N dangling bond (backed by three Ga) near the interface of HfO<sub>2</sub> on GaN(0001), 1.2 Å into the GaN from interface 2, the N face, (000-1), of GaN against HfO2, total charge +1, reaction: among the atoms of N-H + H on an anion, a step that breaks N-H and O-H and forms N-H and O-H by r2SCAN + harmonic transition-state theory (remark: one path at one site in one model; a more direct path may be much lower; only H's modes are counted, with one too many at the saddle; no tunnelling; not checked against measurements) => kinetic isotope effect on the forward rate, hydrogen over deuterium (at 125 °C) 2.5, kinetic isotope effect on the forward rate, hydrogen over deuterium (at 400 °C) 1.7, kinetic isotope effect on the reverse rate, hydrogen over deuterium (at 125 °C) 2.5, kinetic isotope effect on the reverse rate, hydrogen over deuterium (at 400 °C) 1.7
anatase TiO<sub>2</sub>(001) surface carrying 4.7 terminal OH groups per nm², band of the bend of OH bonded to Ti (mixed with the Ti-O stretch of OH bonded to Ti; the 4th highest in wavenumber of 4 such; one mode per cell), 1.3 nm² per periodic cell by r2SCAN+rVV10 (remark: such values missed their lab check in r2SCAN+rVV10; the real surface's full reconstruction is left out; less sure, as it couples to atoms that were held) => harmonic wavenumber 617 cm-1
amorphous Ga-Zn mixed oxide with a molar Ga-to-Zn ratio of 2:1, Zn atom (bonded to 4 O; 3.42 Å from the defect) at an O vacancy (charge 0; the missing O was bonded to 3 Ga; nearest metals Ga at 1.6 Å, Ga at 1.7 Å, Zn at 3.4 Å, Zn at 3.4 Å and Ga at 3.5 Å) by DFT (r2SCAN) (remark: such values missed their lab check; a learned potential made the glass; includes a lasting rearrangement of the glass; the sign means little, as η is near 1) => quadrupole coupling C_Q of ⁶⁷Zn -12.3 MHz, field-gradient asymmetry η 0.97
hydroxyl-terminated beta-Ga<sub>2</sub>O<sub>3</sub> (010) surface carrying 5.8 OH/nm² at terminal sites and 5.8 OH/nm² at bridging sites, surface O atom (bonded to 2 Ga, and to Ti of the adsorbate; 1.6 Å below the adsorbate-free surface's top heavy atom) beside the adsorbed product of the step O-H* + Ti(NMe2)4 → O-Ti(NMe2)3* + HNMe2, coverage = 0.73/nm2 by r2SCAN on r2SCAN+rVV10 geometries (remark: the product may have lower forms) => Bader charge of O (ground state) -1.28 e, Bader charge of O (with the core hole, counting its charge) -0.78 e
aqueous oxidation of the Si-As bond of SiF3-AsH2 (a cluster model of arsenic-doped silicon) by HO2⁻, multistep oxidation in 1 M etchant with 3 extra explicit solvent waters by ωB97M-V/SMD//B3LYP-D4 (remark: this method missed its lab check) => Gibbs energy barrier at 25 °C (largest rise from the reactants or any minimum reached first) 47.4 kJ/mol, log10 of the Eyring rate per bond in s⁻¹ (25 °C, 1 mol/L of etchant) 4.5
alpha-Al2O3 (R-3c), interstitial Ni, charge +2, spin 1, about S6 symmetry, nucleus: Ni with 6 O at 1.97 Å and 2 Al at 2.24 Å, part of the defect and with the most spin by DD-PBE0 on HSE06 geometries (remark: transition-metal guests' couplings missed their lab check; much of the isotropic part may be the PAW potential's error; the orbital term is left out, and may be large) => isotropic ⁶¹Ni hyperfine coupling a 78.6 MHz
amorphous Ga-Zn mixed oxide with a molar Ga-to-Zn ratio of 1:2, O atom (bonded to 1 Ga and 2 Zn; 3.34 Å from the defect) at an O vacancy with one H 4.0 Å away (charge -1; as H on metal; the missing O was bonded to 1 Ga and 2 Zn; the metals nearest to the vacant site are Zn at 1.4 Å, Zn at 1.7 Å, Ga at 2.1 Å, Ga at 3.1 Å and Zn at 3.2 Å) by DFT (r2SCAN) (remark: not checked against measurements; a learned potential made the glass; metals trap two of the electrons, and in HSE06 such forms are almost never as stable as charge +1; without the cell's charged background, about 0.2 eV higher per unit of positive charge; with the core hole its sign may differ) => initial-state O 1s binding-energy shift (relative to its element's mean in the defect-free film) -0.39 eV, initial-state O 1s binding-energy shift (relative to the same atom without the defect) -0.08 eV
gas-phase ligand-exchange reaction GeCl<sub>3</sub>CH<sub>3</sub> + Al(CH<sub>3</sub>)<sub>3</sub> → GeCl<sub>2</sub>(CH<sub>3</sub>)<sub>2</sub> + Al(CH<sub>3</sub>)<sub>2</sub>Cl by transition-state theory with Eckart tunneling on ωB97M-V//ωB97X-D3(BJ) (remark: not checked against measurements) => log10 of the rate constant in cm³ molecule⁻¹ s⁻¹ (100 °C, high-pressure limit) -23.6, log10 of the rate constant in cm³ molecule⁻¹ s⁻¹ (200 °C, high-pressure limit) -21.9, log10 of the rate constant in cm³ molecule⁻¹ s⁻¹ (300 °C, high-pressure limit) -20.7, log10 of the rate constant in cm³ molecule⁻¹ s⁻¹ (400 °C, high-pressure limit) -19.9
HfO<sub>2</sub>/SiO<sub>2</sub> bilayer on (110) silicon, O atom (bonded to 1 Si at 1.62 Å and 1 Hf at 2.06 Å with an angle of 137°; 2.1 Å from the defect's centre; 0.3 Å into the amorphous HfO2 from the SiO2/HfO2 interface nearest the channel's upper face) at an O vacancy (charge +2; 0.9 Å into the amorphous HfO2 from the SiO2/HfO2 interface nearest the channel's upper face) in a stack by HSE06 ΔSCF (remark: atoms' shifts narrowly missed their lab check; one small model of the interface; includes a wider rearrangement of the stack; includes this model's interface dipole) => core-level O 1s binding-energy shift (relative to the mean line inside the amorphous SiO2 on the channel's upper face without the defect) -0.74 eV
m-HfO<sub>2</sub>(-111) surface without adsorbates, band of the symmetric Hf-O stretch of O bonded to two Hf (one mode per cell) at the reacting site after the step HfCl3* → HfCl2* + Cl* (earlier: HfCl4 dissociates at its bond to Cl), 1.3 nm² per periodic cell by rev-vdW-DF2 (remark: the product may have lower forms) => mean length of the stretching bonds 1.974 Å
a-SiOₓ (x = 1.75, Si<sub>40</sub>O<sub>70</sub> model), reaction Si-Si + NH3 → Si-NH2 + H-Si of one molecule with one Si-Si bond, one site selected for a low-lying transition state, d(Si–Si) = 2.37 Å, attacked Si with 2 O and 2 Si neighbors, leaving Si with 3 O and 1 Si, ∠ at the latter = 103°, 112° and 117° from this bond by rev-vdW-DF2 on r2SCAN+rVV10 geometries (remark: not checked against measurements; the glass is a bond-switching model) => energy of the molecule beside the bond before it reacts (relative to the free gas and the empty glass) -0.32 eV
hexagonal La<sub>2</sub>O<sub>3</sub> (P-3m1, trigonal), lanthanum-site zirconium (Zr<sub>La</sub>), charge 0, spin 1/2, about Cs symmetry, nucleus: O with 1 Zr at 2.15 Å and 3 La at 2.32 to 2.37 Å, 2.15 Å from the atom with the most spin by DD-PBE0 on HSE06 geometries (remark: this charge is never the stable one; the sign means little, as η is near 1) => quadrupole coupling eQVzz/h of ¹⁷O -1.22 MHz
ScAl<sub>3</sub> (Pm-3m, cubic), phosphorus hopping between interstitial positions by r2SCAN+rVV10 + harmonic transition-state theory on rescaled r2SCAN geometries and vibrations (remark: not checked against measurements; most of the impurity would be trapped at vacancies, so a measured diffusivity would be lower) => log10 of the diffusivity in m²/s (100 °C) -31.9
amorphous In-Ga-Zn-O (In:Ga:Zn = 2:3:1), Ga atom (bonded to 5 O; to 4 O without the defect; 2.72 Å from the defect) at interstitial H (charge +1; as a hydroxyl; nearest metals Ga at 2.4 Å, Ga at 2.7 Å, Ga at 2.7 Å, Ga at 3.4 Å and In at 3.5 Å) by HSE06 on r2SCAN geometries (remark: such values missed their lab check; a learned potential made the glass) => quadrupole coupling C_Q of ⁷¹Ga 25.1 MHz
β-Si3N4(0001) with 6.0 NH2 and 6.0 NH per nm², etch step (*N)2(*NH)Si(NH2) + HBr(g) → (*N)2(*NH)SiBr + NH3(g) (HBr replacing NH2), 1.50 nm² cell by HSE06-D3(BJ)//r2SCAN+rVV10 (remark: r2SCAN+rVV10 missed its lab check on barriers; a higher saddle may lie on the way; the saddle covers only a later part of the step) => activation barrier (from the adsorbed state) 1.99 eV
PtAl (P213), free-standing 3.9 nm thick (100) film, 32 atomic layers, both faces Al/Pt-terminated and cut 0.92 Å above the next Al/Pt layer, 300 K, current along the less conductive in-plane <100> axis by DFT (r2SCAN) (remark: not checked against measurements) => ballistic conductance per width (Fermi level shifted by -0.2 eV) 14.4 G₀/nm, ballistic conductance per width (Fermi level shifted by -0.1 eV) 9.79 G₀/nm, ballistic conductance per width (Fermi level shifted by +0.1 eV) 8.02 G₀/nm, ballistic conductance per width (Fermi level shifted by +0.2 eV) 8.20 G₀/nm
α-cristobalite SiO<sub>2</sub>(101) surface with 4.9 single silanol groups per nm², band of the antisymmetric O-C stretch of CH bonded to two O (one mode per cell) at the reacting site after the step O-HfCl3* + HCOOH → O-HfCl2(O2CH)* + HCl (earlier: HfCl4 binds at O-H and loses Cl as HCl), 1.6 nm² per periodic cell by rev-vdW-DF2 (remark: not checked against measurements; the product may have lower forms) => infrared intensity (per cell, field normal to the surface) 68 km/mol
zinc-blende SiGe (F-43m, cubic), silicon-site technetium (Tc<sub>Si</sub>), an ordered alloy, charge 0, spin 1/2, about D2d symmetry, nucleus: Ge with 4 Si at 2.40 to 2.41 Å, 6.06 Å from the atom with the most spin, mean of 8 alike by r2SCAN on HSE06 geometries (remark: the isotropic part lacks core polarization) => isotropic ⁷³Ge hyperfine coupling a 0.35 MHz, axial ⁷³Ge hyperfine coupling b (A∥ = a + 2b) 0.11 MHz
initially unpassivated tantalum (110) surface with chlorine adsorbed to an areal density of 3.3 atoms/nm², 0.92 nm² slab cell by r2SCAN+rVV10 (remark: from a provisional projection) => mean ICOHP of the intact back bonds to Ta before the modification (surface Ta bonded to 1 Cl of the added atoms) -2.38 eV, mean ICOHP of the intact back bonds to Ta after the modification (surface Ta bonded to 1 Cl of the added atoms) -2.28 eV
Si (Fd-3m, cubic), Si-site Tl at a full 60° dislocation, Burgers vector 1/2⟨110⟩, line along ⟨110⟩, glide plane (111), core structure: glide set, with a 5/7 ring and its core atoms paired along the line, one defect per 15.4 Å of line by DFT (r2SCAN) (remark: this method missed its lab check; the clean dislocation would itself be charged) => binding energy to the dislocation (positive if they attract, charge -1) 1.26 eV
the reaction CHCCCH* → 2 CHC* on Rh(100) by harmonic transition-state theory on RPBE//rev-vdW-DF2 => log10 of the forward rate constant in s⁻¹ (200 °C) 0.4, log10 of the forward rate constant in s⁻¹ (300 °C) 2.7, log10 of the forward rate constant in s⁻¹ (400 °C) 4.3, log10 of the backward rate constant in s⁻¹ (300 °C, per site at unit coverages) -0.8, log10 of the reaction probability per collision from the gas (300 °C) 0.0
TiB<sub>2</sub> (P6/mmm, hexagonal), lithium diffusion by exchange with a vacancy, replacing titanium, with a titanium-site vacancy as its partner by optB86b-vdW on r2SCAN geometries (remark: not checked against measurements; activation energies built on it missed their lab check) => migration barrier (within the (001) plane) 4.93 eV, upper bound on the migration barrier (in all three dimensions) 8.47 eV, top of the highest hop in which the guest moves (above the lowest guest-vacancy pair) 1.66 eV
aqueous Mo-O scission with HF as the etching species (MoO<sub>2</sub>(OH)-OMoO<sub>2</sub>OH cluster for MoO<sub>3</sub>), explicit solvation +1 H₂O, etchant 1 mol·L⁻¹, initial binding of the incoming group at the metal by PBE0-D3(BJ)/SMD//B3LYP-D4 (remark: this method missed its lab check; includes the metal's uptake of water; the metal may hold too few waters; forms with a further bridge, which can be much lower, were left out) => Gibbs energy of the reactant complex relative to the separated reactants (25 °C) 13.3 kJ/mol, Gibbs energy of the first transition state relative to the separated reactants (Mo-F forms and H transfer, 25 °C) 26.1 kJ/mol, Gibbs energy of the intermediate relative to the separated reactants (with the bond whole and a new group other than water on the metal, 25 °C) -7.4 kJ/mol, Gibbs energy of the product complex relative to the separated reactants (25 °C) 23.3 kJ/mol
ZnCu (Pm-3m, cubic), (111) surface, Cu atom 1.22 Å below the top atom on the Cu termination, 16.9 Å thick (1×1) slab with opposite Zn and Cu terminations, cut between layers 0.84 Å apart and relaxed by DFT (r2SCAN) (remark: may depend on the slab's thickness) => outward displacement from the bulk site 0.18 Å, lateral displacement from the bulk site 0.00 Å, Bader charge -0.14 e, shortest Cu-Zn distance 2.491 Å